Simulation summary

When the (30-1) surface of Y12Bi3SbO28 in C2/m is calculated with r²SCAN (remark: perhaps lowered by a distortion), the surface energy is 1.1 J/m2.
When the (010) face of triclinic Be15VO16 in P1, No. 1 is calculated with r²SCAN, the surface energy is 1.2 J/m2.
We ran r²SCAN on the (001) face of orthorhombic Ba5Ga4Se10 in Fmm2, No. 42 and found that its surface energy is 0.4 J/m2.
We ran r²SCAN on the (0001) face of rhombohedral Ru4AlGe3 in R3, No. 146 and found that its surface energy is 2.1 J/m2.
When the (203) surface of Sc2TaN3 in Pnma is calculated with r²SCAN, the surface energy is 1.5 J/m2.
We ran r²SCAN on the (10-10) face of rhombohedral Ca4Mg3 in R-3, No. 148 (remark: perhaps lowered by a distortion) and found that its surface energy is 0.6 J/m2.
When the (111) face of orthorhombic Ag2HgGeTe2S2 in Fmm2, No. 42 is calculated with r2SCAN+rVV10, the surface energy is 0.3 J/m2.
We ran r²SCAN on the (11-21) surface of LaSiO3F in P-62c (remark: perhaps lowered by a distortion) and found that its surface energy is 1.2 J/m2.
We ran r²SCAN on the (110) face of cubic AcZn in Pm-3m, No. 221 and found that its surface energy is 0.8 J/m2.
We ran r²SCAN on the (01-11) face of trigonal Cr5Si in P-3m1, No. 164 and found that its surface energy is 2.5 J/m2.
We ran r2SCAN+rVV10 on the (100) face of kesterite-type Ag2ZnGeSe4 and found that its surface energy is 0.6 J/m2.
We ran r²SCAN on the (10-11) face of hexagonal YMgAu in P-62m, No. 189 and found that its surface energy is 1.2 J/m2.
We ran r2SCAN+rVV10 on the (100) face of monoclinic BaAs3 in C2/m, No. 12 and found that its surface energy is 0.6 J/m2.
We ran r²SCAN on the (100) face of cubic Na6CoF8 in Fm-3m, No. 225 and found that its surface energy is 0.4 J/m2.
When the (103) face of monoclinic BaPt2SnBi in P21/m, No. 11 is calculated with r2SCAN+rVV10, the surface energy is 0.9 J/m2.
We ran r²SCAN on the (130) face of orthorhombic MgAgZn in Cmcm, No. 63 and found that its surface energy is 0.8 J/m2.
We ran r2SCAN+rVV10 on the (101) face of monoclinic MgZn2S3 in Cc, No. 9 and found that its surface energy is 0.7 J/m2.
When the (010) face of monoclinic NiRhSb6 in C2/m, No. 12 (no spin) is calculated with r2SCAN+rVV10, the surface energy is 0.8 J/m2.
When the (201) face of tetragonal Lu2Cu2Sn in P4/mbm, No. 127 is calculated with r²SCAN, the surface energy is 1.2 J/m2.
We ran r²SCAN on the (10-10) face of hexagonal thallium magnesium fluoride in P63/mmc, No. 194 and found that its surface energy is 0.5 J/m2.
When the (110) face of orthorhombic Fe3Ni in Cmmm, No. 65 is calculated with r²SCAN, the surface energy is 2.5 J/m2.
We ran r²SCAN on the (10-2) face of monoclinic zinc oxysulfate in P21/m, No. 11 and found that its surface energy is 0.6 J/m2.
When the (114) surface of LiAg7Ta4Nb4O24 in I4mm is calculated with r²SCAN (remark: perhaps lowered by a distortion), the surface energy is 1.0 J/m2.
We ran r²SCAN on the (111) face of orthorhombic La2Pt3Si in Pmm2, No. 25 and found that its surface energy is 1.0 J/m2.
When the (103) face of tetragonal ErFe2Si2 in I4/mmm, No. 139 is calculated with r²SCAN, the surface energy is 1.7 J/m2.
We ran r²SCAN on the (110) face of inverse spinel magnesium indium sulfide in Imma, No. 74 and found that its surface energy is 0.6 J/m2.
When the (100) surface of Hf2NbGe2 in P4/mbm is calculated with r2SCAN+rVV10, the surface energy is 2.5 J/m2.
We ran r2SCAN+rVV10 on the (111) surface of LaScAu in P4/nmm and found that its surface energy is 1.3 J/m2.
When the (010) face of orthorhombic Mg3Hg12RuS16 in Fmm2, No. 42 is calculated with r2SCAN+rVV10, the surface energy is 0.5 J/m2.
We ran r²SCAN on the (114) face of orthorhombic Ce3Rh4Si4 in Immm, No. 71 and found that its surface energy is 1.4 J/m2.
When the (110) face of chalcopyrite magnesium germanium arsenide is calculated with GGA-PBEsol, the surface energy is 0.7 J/m2.
When the (101) surface of CsK3Li12Si4O16 in I4/m is calculated with r²SCAN (remark: may be polar), the surface energy is 0.7 J/m2.